Computed values

[ωB97M-V/SMD//B3LYP-D4] first intermediate in the aqueous oxidation of the Si-Ge bond of Si(OH)3-GeH3 (a cluster model of SiGe) by H2O2 with F⁻, 3 further explicit waters, etchant at 1 mol/L, its parts already together, multistep oxidation; at this point: adduct: bond order (Wiberg) of the Si–Ge linkage to the departing fragment = 0.82, q_IAO(central Si) = 1.61 e, charge of the departing Ge atom in the intrinsic atomic orbital basis = 0.08 e, WBI(Si–F, new bond) = 0.44
[ωB97M-V/SMD//B3LYP-D4] transition state in the aqueous cleavage of the Si-Ge bond of SiH2(GeH3)-GeH3 (a cluster model of SiGe) by HF, no further explicit waters, etchant at 1 mol/L, direct path with no adduct; at this point: Si-F forms, Si-Ge breaks and H transfer: bond order (Wiberg) of the Si–Ge linkage to the departing fragment = 0.39, q_IAO(central Si) = 0.55 e, charge of the departing Ge atom in the intrinsic atomic orbital basis = 0.49 e, Wiberg bond index (WBI) for the incipient Si–F bond = 0.09
[ωB97M-V/SMD//B3LYP-D4] SiH(OH)₂-GeH₃ cluster model of SiGe at the second transition state of silicon–germanium bond scission by NH₂O⁻ in aqueous medium, 3 further explicit waters, etchant at 1 mol/L, associative path; at this point: Si-Ge breaks: bond order (Wiberg) of the Si–Ge linkage to the departing fragment = 0.49, q_IAO(central Si) = 1.47 e, charge of the departing Ge atom in the intrinsic atomic orbital basis = -0.21 e
[ωB97M-V/SMD//B3LYP-D4] earliest intermediate in the H₂SO₅ oxidation, in water, of the Si-Ge linkage of the SiGe cluster model SiH(OH)₂-GeH₃, 3 further explicit waters, etchant at 1 mol/L, its parts already together, multistep oxidation; at this point: adduct: bond order (Wiberg) of the Si–Ge linkage to the departing fragment = 0.90, q_IAO(central Si) = 1.21 e, charge of the departing Ge atom in the intrinsic atomic orbital basis = 0.18 e